DFT results

PBEsol on r2SCAN geometries predicts that yttrium on an indium site at an antiphase domain boundary lying on (110) in indium phosphide [F-43m] (after sliding sideways from the ideal structure, charge 0) (remark: not checked against measurements; the reference site may not be converged) has an E_seg at the site nearest the fault plane, negative for binding of 0.781 eV and a segregation energy at the lowest-energy site near the fault (negative = bound) of -0.122 eV. optB88-vdW//rev-vdW-DF2 predicts that WOF4* + SiH3* → WOF3* + SiH3F* on W(110) (remark: the same calculation in rev-vdW-DF2 missed its lab check) has an Ea relative to separately adsorbed reactants of 0.56 eV. RPBE ΔSCF on r2SCAN+rVV10 geometries predicts that a Cl atom (in Cl4Mo; bonded to Mo, and to 2 Cu of the surface; one of 2 alike) of the adsorbed product of the step MoCl5 → MoCl4* + Cl* on bare Cu(111) (coverage 1.14 per nm²) (remark: its lab check passed, but had no case like this; the product may have lower forms) has a Cl 2p3/2 core-level binding energy relative to EF (calibrated against one experimental peak) of 198.52 eV. HISS gives a Se(O) center in low quartz (silica) (net spin 2 μB at charge +2 and 1 μB at charge +1, in a metastable form at charge +1) (remark: the spin is unsure; such values missed their lab check) an E_rel (q = +2, from the q = +1 geometry) of 1.09 eV, a HR factor, q = +2, starting at the q = +1 geometry of 31, an accepting-mode phonon energy ħΩ for charge state +2, along the +2/+1 configuration coordinate of 26 meV, an E_rel (q = +1, from the q = +2 geometry) of 1.12 eV, a HR factor, q = +1, starting at the q = +2 geometry of 33 and an accepting-mode phonon energy ħΩ for charge state +1, along the +2/+1 configuration coordinate of 26 meV. DD-r2SCAN + one-dimensional multiphonon theory with HSE06 coupling gives V(Ga)-V(O) in IGZO [P2/m] (with its cations ordered, on the O site with 2 Ga + 2 Zn neighbours at a mean 1.99 Å, net spin 1 μB at charge 0 and 0 μB at charge -1) (remark: from an extrapolated curve; near or past the s-wave limit, so it only shows fast capture; depends on where the coupling is taken; such values missed their lab check badly, and real capture can be far faster) a direct MPE hole capture cross section at 300 K (initial charge -1) of 1.5e-15 cm². HSE06 ΔSCF on r2SCAN+rVV10 geometries predicts that a surface O atom (bonded to 3 Y; 0.3 Å below the surface's top heavy atom) of fluorinated bixbyite Y2O3(111), with 9.3 F per nm² (remark: its lab check passed, but had no case like this; one of several forms of this termination) has an O 1s core ionization energy (vacuum-level reference, calibrated using one measured peak) of 533.69 eV and an O 1s CLS relative to the substrate component of -0.10 eV. PBE0-D3(BJ) predicts that gaseous AsMe2(NEt2) has a magnitude of the dipole moment of 0.97 D, a HOMO eigenvalue of -6.05 eV, a calculated E_LUMO − E_HOMO of 5.85 eV, a ZPE of 559.4 kJ/mol, a standard entropy S° at 298 K of 453 J/(mol K) and an ω of the strongest IR band (harmonic) of 3121 1/cm. PBE0-D3(BJ)//ωB97X-D3(BJ) predicts that the gas-phase dissociative electron attachment e⁻ + MoF5(NHMe) → MoF4(NHMe)⁻ + F (remark: not checked against measurements) has a minimum energy thermochemically required for the reaction at 0 K of 0.87 eV. r2SCAN with a full core hole predicts that an O atom (neighbours In at 2.05 Å (which has 5 O), In at 2.09 Å (5 O), In at 2.17 Å (5 O); 2.78 Å from the defect) at an O vacancy (charge +2; the missing O was bonded to 4 In; nearest metals In at 2.1 Å, In at 2.2 Å, In at 2.9 Å, In at 3.0 Å and In at 3.9 Å) in am-In2O3 (1 eV broadening, energy scale calibrated to ZnO's measured peak) (remark: not checked against measurements; a learned potential made the glass) has a maximum cross-section σ_max of the 1st of 4 O K-edge absorption peaks of 1.20 Mb, a σ_peak (O K-edge, 2nd of 4 peaks) of 0.77 Mb, an absolute height of the 3rd of 4 oxygen K-edge absorption peaks of 0.44 Mb and a σ_abs at the 4th of 4 O K-edge maxima of 0.43 Mb. ωB97M-V//ωB97X-D3(BJ) gives the gas-phase formation of NO⁺ from W(NO)⁺ by elimination of atomic W (remark: not checked against measurements; a ground state's spin is unsure) a dissociation energy at 0 K of 4.14 eV. optB88-vdW//rev-vdW-DF2 predicts that the elementary step MoO(OH)Br2* + H* → MoOBr2* + H2O* on Mo(321) (remark: the same calculation in rev-vdW-DF2 missed its lab check; only an estimate, as no saddle converged; further bonds break past the saddle) has an Ea relative to separately adsorbed reactants of 1.41 eV. HSE06 hybrid DFT gives a Mg(W) center in 2H-tungsten disulfide a (-1/0) level relative to the valence band maximum of 0.26 eV, a (-1/0) level's depth below the conduction band minimum of 1.33 eV, a (-2/-1) level relative to the valence band maximum of 0.95 eV and a (-2/-1) level's depth below the conduction band minimum of 0.64 eV. HSE06 on r2SCAN geometries gives a Ga atom (bonded to 4 O; 3.62 Å from the defect) at an O vacancy (charge 0; the missing O was bonded to 1 In, 1 Ga and 1 Zn; nearest metals Ga at 1.6 Å, Zn at 1.8 Å, In at 2.0 Å, Zn at 3.4 Å and Ga at 3.5 Å) in amorphous In-Ga-Zn oxide (In:Ga:Zn = 1:2:1) (remark: such values missed their lab check; a learned potential made the glass) a C_Q(⁷¹Ga) of 20.1 MHz. r2SCAN+rVV10 predicts that Mg and Ge co-doped wurtzite AlN (12.5% and 12.5% of cation sites, respectively) (stress-free, one quasi-random Al36Mg6Ge6N48 cell) has an effective CN of Al of 3.9, a mean bond distance of Al to its bonded neighbours of 1.888 Å, an effective CN of Ge of 3.9, a mean bond distance of Ge to its bonded neighbours of 1.875 Å, an effective CN of Mg of 3.9 and a mean bond distance of Mg to its bonded neighbours of 2.033 Å. RPBE//rev-vdW-DF2 gives the reaction Ru(CH3NC(CH3)NCH2)(Me-amd)(CO)2* → Ru(Me-amd)(CO)2* + CH3NC(CH3)NCH2* on Ru(10-15) (Me-amd: N,N'-dimethylacetamidinate) (remark: this method puts whole depositions too far uphill) an energy change of the surface reaction, each species adsorbed on its own of -2.01 eV. r2SCAN+rVV10//rev-vdW-DF2 predicts that the reaction H2* → 2 H* on Al-terminated θ-CuAl2(001) precovered with 9.6 Cl per nm² (1.46 nm² cell) (remark: the same calculation in rev-vdW-DF2 missed its lab check on clean surfaces' barriers; the surface itself rearranges; the layer has a lower arrangement that the search missed; the saddle has no imaginary mode on a rigid slab; may include a further rebuilding of the surface; DFT didn't follow the whole path) has an intrinsic activation energy of the surface step, from the adsorbed reactant of 1.10 eV and a reverse reaction barrier with respect to separately adsorbed products of 1.52 eV. HSE06 hybrid DFT predicts that a Fe(Ga) center in gallium phosphide (remark: less sure for a partly filled d or f shell; a charge may not be stable; this method missed its lab check) has a (-2/-1) level relative to the valence band maximum of 2.25 eV and a (-2/-1) level's depth below the conduction band minimum of 0.01 eV. Measurements on GaP (F-43m) find a defect level above the valence band of 0.7 eV (for Fe, 300 K, acceptor, Fe3+/Fe2+ transition, approximate photoionisation threshold, optical absorption onset) and a defect level below the conduction band of 1.4 eV (single crystal, for Fe, deep acceptor on Ga site, Fe2+ (5E) level to conduction band, optical, photoconductivity threshold). r2SCAN+rVV10 gives HCl adsorption on GaN(10-10) bearing Ga–OH and N–H terminations, one per top atom (coverage 1.01 per nm², reacted: split into Cl (unbound) and H (on O), 1 Cl-H bond opened) a Σq_Bader over the original adsorbate atoms of -0.12 e and a vacuum energy level shift on adsorption of 0.62 eV. ωB97M-V//r2SCAN+rVV10 gives SiPh(OMe)3 adsorbed on 4H-SiC(0001), with one OH on each top Si atom (coverage 0.56 per nm², intact) (remark: not checked against measurements; an idealized termination) an Ead (negative values indicate attraction to the surface) of -1.04 eV. optB88-vdW//r2SCAN+rVV10 gives an inhibitor layer of butanal (bound by butanal → C4H7O* + ½ H2) on bare TiN(100) (1.78 nm² cell) (remark: r2SCAN+rVV10 missed its lab check on layers' densities and losses) a mean reaction energy of the molecules added between 4.5 and 5 per nm² of -1.13 eV, a mean reaction energy of the molecules added between 5 and 5.6 per nm² of -1.04 eV and a mean reaction energy of the molecules added between 5.6 and 6.2 per nm² of -0.61 eV. PBEsol on HSE06 geometries predicts that an As(Hf) center in monoclinic hafnium oxide [P21/c] (charge -2, spin 1/2, about C1 symmetry, nucleus: O with 2 Hf at 1.96 to 1.97 Å, 2.6 Å from the atom with the most spin) (remark: this charge is never the stable one) has an a_iso(¹⁷O) of -25.7 MHz, a ¹⁷O anisotropic HFCC A_aniso (A∥ = A_iso + 2A_aniso) of -4.66 MHz, a ¹⁷O NQCC of 0.74 MHz and a net unpaired spin inside the atomic Voronoi polyhedron of 0.040 electrons. r2SCAN on r2SCAN+rVV10 geometries gives a Cl atom (in AlCl2; bonded to Al) of reacted AlCl3 (split into AlCl2 (on Rh) and Cl (on Rh)) on bare Rh(111) (coverage 1.01 per nm²) (remark: other products may be lower) an atoms-in-molecules (AIM) charge on Cl in the ground state of -0.79 e, a Bader charge on Cl in the core-hole state, including the charge of the hole of -0.04 e and a number of electrons gained by the adsorbate on core-hole formation from Bader analysis, which overestimates the charge transfer of 0.60. PBEsol + Landauer transport predicts that the L12 Al3Sc(111) / 4 atomic planes of bcc Ta(110) / L12 Al3Sc(111) junction (listed from the bottom up, matched at 4:15:4 surface cells, strained by up to 4%, each crystal's close-packed rows turned from the last one's by 22° then 22°, the two leads aligned) (remark: the same calculation in r2SCAN missed its lab check on sharp joins of pure metals; an idealized interface) has an area-normalized resistance of 2.41 fΩ m², a ⟨R⟩, average electron reflection probability of 57.2 % and a Landauer G/A of 0.2373 ×10¹⁵ S/m². LAK on r2SCAN geometries predicts that F-43m InP containing 7.3×10²⁰ cm⁻³ of Te_P defects (3.7% of P sites) (periodic array of neutral dopants, at the undoped r2SCAN+rVV10 lattice, no spin-orbit coupling) (remark: the same calculation in HSE06 missed its lab check) has a calculated Δ(EC − EV) of the pristine host with the same density n of jellium-compensated electrons of -0.006 eV.